formula	symmetry	case	method	longitudinal sound velocity v_l (polycrystalline) [km s⁻¹]	transverse elastic wave velocity in the polycrystal [km s⁻¹]	Debye characteristic temperature from elastic data [K]
Ca1 In3	Pm-3m, No. 221	with the lattice vectors of CaPb3	DFT (PBEsol)	2.616	1.518	163.6